Computed values

When La3Y5S8 (R-3m) is calculated with r2SCAN, the bulk modulus is 93 GPa. When CsSbO3 (#148) is calculated with r2SCAN, the electron density of states mass is 0.46 m_e, the effective density of conduction states at 300 K is 7.8e+18 per cm³, the distance to the next conduction band is 2.50 eV, the hole mass is 8.1 m_e, the hole density of states mass is 18 m_e and the effective density of valence states at 300 K is 1.9e+21 per cm³. We ran r2SCAN on Y5Ir2In (I4/mcm) and found that its field gradient Vzz (In) is -1.10 ×10²¹ V/m², its field gradient's asymmetry (In) is 0.00, its quadrupole coupling size (In) is 20.4 MHz and its highest NQR line (In) is 3.41 MHz. When SnNb3Ta4 (#123) is calculated with r2SCAN, the plasma frequency is 4.53 eV, the rms Fermi velocity is 3.88 ×10⁵ m/s, the resistivity times mean free path is 10.0 ×10⁻¹⁶ Ω m², the lowest plasma frequency is 4.37 eV, the highest plasma frequency is 4.82 eV and the resistivity times mean free path along best axis is 9.50 ×10⁻¹⁶ Ω m². When Os3PuB2 (#191) is calculated with r2SCAN, the permittivity at 633 nm (ε1) is -2.4 and the permittivity at 633 nm (ε2) is 17. When Ag2IrY8 (#12) is calculated with r2SCAN, the elastic constant (C44) is 30.8 GPa, the elastic constant (C55) is 13.3 GPa, the elastic constant (C66) is 33.2 GPa, the elastic constant (C15) is -5.1 GPa, the elastic constant (C25) is 1.3 GPa and the elastic constant (C35) is -5.4 GPa. When In2Pd4YLa (#187) is calculated with r2SCAN, the states at the Fermi level is 0.52 per eV per atom. When ULi7S6 (#146) is calculated with r²SCAN shifted to the HSE06 gap, the refractive index at long wavelengths is 2.13, the electronic permittivity is 4.52, the refractive index at 589 nm is 2.22, the birefringence at long wavelengths is 0.046, the birefringence at 589 nm is 0.057 and the Abbe number is 14. When HgBi2 (C2/c) is calculated with r²SCAN+rVV10, the reflectance (450 nm) is 78 %, the reflectance (550 nm) is 85 %, the reflectance (633 nm) is 86 % and the reflectance (650 nm) is 86 %. When Al3CoY2 (#194) is calculated with r2SCAN (remark: metallic, and in good metals electrons carry most of the heat), the bulk over shear modulus is 1.45, the longitudinal sound speed is 5.99 km/s, the transverse sound speed is 3.60 km/s, the mean sound speed is 3.98 km/s, the Debye temperature is 445 K and the minimum lattice thermal conductivity is 1.0 W/(m K). We ran r2SCAN on Ag2MgLa8 (#12) and found that its states at the Fermi level per eV per atom of its element (La 5d) is 1.08, its states at the Fermi level per eV per atom of its element (La 4f) is 0.11 and its states at the Fermi level per eV per atom of its element (Ag 4d) is 0.080. We ran r2SCAN on Zn3Pd2Ni (#123) and found that its bulk modulus is 164 GPa. We ran r2SCAN on SrCa (P4/mmm) and found that its volume is 49.6 Å³ per atom. We ran r2SCAN on MoPt2Ag (P4/mmm) and found that its permittivity at 633 nm (ε1) is -2.7 and its permittivity at 633 nm (ε2) is 24. We ran r2SCAN on full-Heusler Rh2MnHf and found that its net magnetic moment is 1.21 μB per atom. When Co5NdP3 (#62) is calculated with r2SCAN, the states at the Fermi level is 0.25 per eV per atom. We ran r²SCAN+U on V2PaFeO6 (#1) and found that its distance to the next valence band of its spin is 0.03 eV. When Ti4YLa3O14 (#166) is calculated with r2SCAN, the elastic constant (C11) is 313 GPa, the elastic constant (C12) is 130 GPa, the elastic constant (C13) is 125 GPa, the elastic constant (C33) is 344 GPa, the elastic constant (C44) is 101 GPa and the elastic constant (C14) is 4.7 GPa. We ran r²SCAN+rVV10 on Y6Ge2AsSe3 (#12) and found that its mean Bader basin volume (Y) is 15.9 Å³, its mean Bader basin volume (Ge) is 33.9 Å³, its mean Bader basin volume (As) is 33.1 Å³ and its mean Bader basin volume (Se) is 32.8 Å³. We ran r²SCAN shifted to the HSE06 gap on YRbP2O7 (#14) and found that its refractive index at long wavelengths is 1.56, its electronic permittivity is 2.44, its refractive index at 589 nm is 1.57, its birefringence at long wavelengths is 0.017, its birefringence at 589 nm is 0.018 and its Abbe number is 72. When BiPd2Sr (#166) is calculated with r²SCAN+rVV10, the plasma frequency is 4.61 eV, the rms Fermi velocity is 6.06 ×10⁵ m/s, the resistivity times mean free path is 15.9 ×10⁻¹⁶ Ω m², the lowest plasma frequency is 2.01 eV, the highest plasma frequency is 5.46 eV and the resistivity times mean free path along best axis is 11.9 ×10⁻¹⁶ Ω m². We ran r2SCAN on Pd5Ca2Sb2 (#123) and found that its interband ε2 (0.5 eV) is 26, its interband ε2 (0.75 eV) is 25, its interband ε2 (1 eV) is 26, its interband ε2 (1.25 eV) is 25, its interband ε2 (1.5 eV) is 14 and its interband ε2 (2 eV) is 15. When Ag2NdSi2 (#139) is calculated with r2SCAN, the colour CIELAB (L*) is 73, the colour CIELAB (a*) is 3, the colour CIELAB (b*) is 0.00 and the colour CIELAB (C*) is 3. When PtIrZr2 (#26) is calculated with r2SCAN, the unscreened plasma energy of free electrons is 3.35 eV, the least unscreened plasma energy over polarisations is 3.01 eV, the lowest plasmon is 13.72 eV, the sunlight absorbed by an opaque piece is 46 %, the daylight through a 10 nm film is 22 % and the width of hyperbolic range is 0.00 eV.